First-principles data

Rb8OF6 in #225 | a learned potential, at 300 K with vibrations, on a structure that the potential relaxed and DFT didn't | volume at 300 K from a machine-learned potential including vibrational effects 24.44 Å3/atom
PtSiS in Pbca | HSE06 hybrid DFT | calculated band-gap energy 1.79 eV
MgP2N4 in #148 | HSE06 hybrid DFT | calculated band-gap energy 6.18 eV
ordered GaSb0.25As0.75 in #215 | DD-RSH-CAM with spin-orbit coupling | calculated band-gap energy 0.74 eV [experiment: GaSb0.25As0.75 (alloy, F-43m): band gap 1.08 eV (film, 300 K, photoemission)]
InSnTaO6 in #102 | r2SCAN meta-GGA | calculated band-gap energy 3.06 eV
Ba2Y9P8 in P-3m1 | r2SCAN+rVV10 (remark: the magnetic order is undecided) | net magnetization 0.03 μ_B/atom
Au3ScO6 in #12 | r2SCAN meta-GGA | decomposition energy ΔEd (compound minus competing phases) -19 meV per atom
Sr3NdGe4O12 in #229 | r2SCAN+rVV10 (remark: 4f moments left out) | net magnetization 0.00 μ_B/atom
Ti3Ni20P6 in #225 | DFT (PBEsol) | E_form -0.58 eV/atom
BaLaFeO4(101) surface in #107 | r2SCAN+U | surface energy per unit area 0.99 J/m2
YHf3C4 in #221 | r2SCAN meta-GGA | cell volume per atom 13.2 Å3/atom
MnCo3 in #63 | r2SCAN meta-GGA | cell volume per atom 11.5 Å3/atom